First-principles data

Compound, System, Method, Remark, Result
0.25 ML O(fcc)/Ir(111)-(2×2), "C atom (bonded to 2 F, and to Ir of the surface) of intact adsorbed CF2, coverage 0.98 × 10¹⁴ cm⁻²", r2SCAN ΔSCF on r2SCAN+rVV10 geometries, "its lab check passed, but had no case like this; at best metastable, as a reacted form is lower", binding energy E_b of the carbon 1s level with respect to the Fermi energy after calibration to one experimental line 287.68 eV
"layered hexagonal Al0.67Sc0.33N alloyed with B (12.5% of the cation sublattice), flat layers imposed", "relaxed lattice parameters and positions (zero stress), one Al26Sc16B6N48 SQS, no configurational averaging", PBEsol, not checked against measurements, lattice parameter a 3.367 angstrom; unit-cell edge c 4.408 angstrom
a-InGaZnO (In:Ga:Zn = 3:1:1), "O atom (neighbours In at 2.05 Å (which has 5 O), In at 2.11 Å (4 O), In at 2.13 Å (5 O); 3.69 Å from the defect) at an O vacancy holding one H (charge 0; as H on metal; the missing O was bonded to 3 In; nearest metals In at 1.9 Å, In at 2.1 Å, In at 2.5 Å, Zn at 2.6 Å and In at 3.6 Å)", r2SCAN, a learned potential made the glass; this form is never the stable one in HSE06, local s spin magnetization inside the PAW sphere 0.003 electrons; α minus β p-electron population in the atom's PAW sphere 0.046 electrons
non-crystalline InGaZnO4 formed by cooling at 3 kelvin per picosecond, "O atom (bonded to 1 Ga and 2 Zn; 2.00 Å from the defect) at interstitial H (charge +1; as a hydroxyl; nearest metals Zn at 2.4 Å, In at 2.6 Å, In at 2.7 Å, Zn at 2.9 Å and Zn at 3.0 Å)", HSE06 on r2SCAN geometries, such values missed their lab check; a learned potential made the glass, ¹⁷O QCC (C_Q) 4.61 MHz